Computed values

wurtzite ZnO(10-10) fluorinated to 11.9 F/nm², Cl atom (bonded to 2 Zn of the surface) of reacted SiH2Cl2 (split into ClFH2Si (with F from the slab, with no bond to the surface) and Cl (on Zn)), adsorption density 0.75 nm⁻² | PBEsol ΔSCF on r²SCAN+rVV10 geometries (remark: its lab check passed, but had no case like this; the surface is metastable, as it has a lower form; other products may be lower) | Cl 2p3/2 core ionization energy (relative to the vacuum level of the surface with no adsorbate, calibrated using one experimental peak): 205.34 eV
clean rutile TiO2(110) surface, Cl atom (in Cl3Si; bonded to Si, and to Ti of the surface; Cl-Si 2.18 Å, Cl-surface Ti 2.66 Å) of the adsorbed product of the step Si2Cl6 → SiCl3* + SiCl3* (SiCl3 = trichlorosilyl), adsorption density 0.87 nm⁻² | r²SCAN ΔSCF on r²SCAN+rVV10 geometries (remark: its lab check passed, but had no case like this; the product may have lower forms) | Cl 2p3/2 core ionization energy (relative to the vacuum level of the surface with no adsorbate, calibrated using one experimental peak): 204.71 eV